[DFT-r2SCAN] hexagonal MnSb, species: H2O O2: energy released on H₂O uptake = 0.86 eV per molecule, H₂O uptake by weight in the first reaction step = 10.2 %, energy released on O₂ uptake = 6.70 eV per molecule, O₂ uptake by weight in the first reaction step = 9.1 %